## tetragonal Li1 Rh8 [I4/mmm]
r2SCAN results
volume: 13.7 Å³ per atom

## orthorhombic Br2 Fe1 I2 Rb2 [P21212]
r²SCAN+U results
volume: 49.5 Å³ per atom

## tetragonal Cu4 Ni1 Se4 Ti1 [I-4]
r²SCAN+rVV10 results
net moment: 0.00 μB per atom

## NaCa2Fe2O5 [P-1]
r²SCAN+U results
net moment: 0.10 μB per atom